DFT results

Zn on the Al site at the Σ5 (210)[001] symmetric tilt grain boundary of L1_2 Al₃Sc, 0.89 solutes per nm² of boundary by RPBE (remark: not checked against measurements) => segregation energy from the same sort of site in bulk Al3Sc (negative if bound) (most stable site) -0.23 eV